DFT results

Formula  Symmetry  Case  Theory  Result
MoSSe  Cm  +2.25% biaxial strain in the (100) plane  rVV10  lowest zone-center optical phonon frequency (negative if imaginary) 110.2 cm⁻¹
LiIrSe2  P-3m1  -  hybrid DFT (HSE06)  calculated direct band gap 1.809 eV
ZrNbAs  I4/mmm  +1.6% equibiaxial strain in (001)  DFT (PBEsol)  calculated E_gap 0.00 eV
Ga₂Al₄P₃As₃  P3m1  -  DFT (PBEsol)  directionally averaged hole effective mass (harmonic mean) 0.305 m_0; arithmetic mean of the Voigt and Reuss shear moduli 42.68 GPa; VRH-averaged elastic modulus E 108.3 GPa; elastic stiffness constant C11 140.5 GPa; elastic stiffness constant C12 52.45 GPa